Simulation summary

Q: What does r2SCAN+rVV10 give for Nb3Ir (Pm-3n)?
A: The compression modulus is 239 GPa.

Task: estimate the r2SCANh result for Cd₂BeO₃ (Cmc2₁, #36).
Answer: magnetization M 0.00 μB/atom

Task: estimate the r2SCAN+rVV10 result for a (010)-oriented BaB₂S₄ surface (Cc, #9).
Answer: ionisation energy 5.66 eV

Task: estimate the DFT-r2SCAN result for HfCoIn (Cmcm, #63).
Answer: magnetization M 0.00 μB/atom

Q: What does DFT-r2SCAN give for a (10-10)-oriented SrCu₂Al₃ surface (P6/mmm, #191) (remark: on the SrAl side of (10−10), O next to Sr, H to Al and Sr)?
A: The r²SCAN barrier height ΔE‡ for dissociating adsorbed H₂O is 0.20 eV and the H₂O dissociation TS energy (r2SCAN) is -0.53 eV.

Task: estimate the r2SCAN+rVV10 result for Mn₃CoSi₄ (R3, #146).
Answer: heat of formation -0.37 eV atom⁻¹

Q: What does r2SCANh give for Ba₂GeTe₂Se₂ (P2₁/m, #11)?
A: The calculated smallest direct band-gap energy Eg,dir is 1.75 eV, the calculated E_gap with SO coupling is 1.62 eV, the crystallographic density Dx is 5.20 g/cm^3 and the energy relative to the most stable decomposition products is -11 meV atom⁻¹.

Task: estimate the r2SCAN+rVV10 result for Ca₂(O₂)F₂ (P-3m1, #164).
Answer: mean atomic volume 13.5 Å³ per atom

Task: estimate the r2SCAN+rVV10, against HSE06's band edges result for an As(Se) center in Sc₂GeSe₄ (Fd-3m, #227).
Answer: depth of the defect's deepest level from the nearer band edge 0.20 eV, donor energy level below the bottom of the conduction band 1.08 eV, acceptor level above the VBM 0.20 eV, classical barrier for nonradiative carrier capture 1.13 eV and E_peak of the acceptor emission 0.88 eV

Task: estimate the DD-r2SCANH with spin-orbit coupling result for MgGa2SiN4 (I-42m).
Answer: calculated E_gap 4.91 eV

Q: What does DFT-r2SCAN give for BaIr (R-3m, #166)?
A: The largest atom-resolved magnetic moment is 0.50 μ_B, the net magnetization is 0.13 T, the magnitude of the spin polarization at the Fermi level is 30 % and the energy by which FM order is favored over the best competing order is 26 meV per magnetic atom.

Q: What does band alignment (HSE06, as a correction to r2SCAN+rVV10) give for the (001) surface of Ba2SbH (P4/nmm) (against: InP)?
A: The HSE06 CBO vs. InP is 2.65 eV, the hole barrier height Φh from InP (HSE06) is -2.88 eV and the HSE06 limiting barrier height for carriers from InP is -2.88 eV.